r2SCAN with a full core hole gives an O atom (neighbours Ga at 1.85 Å (which has 4 O), Ga at 1.91 Å (5 O), Ga at 1.96 Å (5 O); 2.31 Å from the defect) at an O vacancy (charge +2; the missing O was bonded to 4 Ga; nearest metals Ga at 2.1 Å, Ga at 2.2 Å, Ga at 2.3 Å, Ga at 2.5 Å and Ga at 3.4 Å) in non-crystalline Ga₂O₃ (1 eV broadening, energy scale calibrated to ZnO's measured peak) (remark: not checked against measurements; a learned potential made the glass) an O K-edge absorption cross section at the 1st of 4 peaks of 1.19 Mb, an absolute height of the 2nd of 4 peaks in the oxygen K-edge absorption spectrum of 1.00 Mb, an O K-edge XANES peak cross-section (peak 3 of 4) of 0.79 Mb and an oxygen K-edge X-ray absorption cross section at peak 4 of 4 of 0.64 Mb.